{"formula": "otherwise clean GaAs(001)-c(4×4)α", "case": "reaction H* → H(g) (desorption of a radical) at a surface Ga atom, a neighbouring As bears nothing, the dimer is the middle one of its block, 1.28 nm² cell", "xc": "r2SCAN+rVV10", "remark": "not checked against measurements", "ΔE_des [eV]": 2.17}